DFT results

Formula	Space group	Case	Method	Remark	Binding energy to the dislocation (positive if they attract) [eV]
cubic Rh	Fm-3m	substitutional Cr on the Rh site at the 1/2⟨110⟩ edge dislocation, b = 1/2⟨110⟩, line direction ⟨112⟩, slip plane (111), defect spacing of 9.3 Å along the line	r²SCAN on PBEsol geometries	this method missed its lab check in other metals	0.11